formula & space group & case & method & V/N [Å³ per atom] \\
\hline
InGa2AlN2As2 & Pm & at 2 GPa & r²SCAN+SOC & 17.0 \\
rhombohedral SnRh$_{3}$Sr$_{2}$ & #166 & - & DFT-PBEsol & 20.0 \\
tetragonal InPd$_{7}$ & #139 & +1% axial strain in the [100] direction & DFT-PBEsol & 15.1 \\
monoclinic ZrHfGe$_{2}$O$_{8}$ & #8 & pressure: 5 GPa & DFT-PBEsol & 11.9 \\
Rb2MgCdF6 & Fm-3m & +1.5% biaxial strain in the (001) plane & DFT-PBEsol & 15.4 \\
CdHgZn5S7 & R3m & - & MACE-MPA-0+D3(BJ) (machine-learned potential) & 21.1 \\
trigonal ZnCd$_{2}$S$_{3}$ & #156 & - & DFT-PBEsol & 22.8 \\
tetragonal Pt$_{3}$Ir & #139 & - & SOGGA & 14.6 \\
orthorhombic V$_{2}$NbTa$_{4}$ & #65 & - & DFT-r2SCAN & 16.9 \\
monoclinic ZnTeO$_{4}$ & #13 & +2.4% biaxial strain parallel to (010) & DFT-HSE06 & 11.5 \\
Hf3Ti3Fe4Ni2 & I4/mmm & - & AM05 & 13.8 \\
orthorhombic PbSi$_{3}$CGe$_{3}$ & #25 & +3.6% biaxial strain parallel to (100) & vdW-DF3-opt2 & 21.7 \\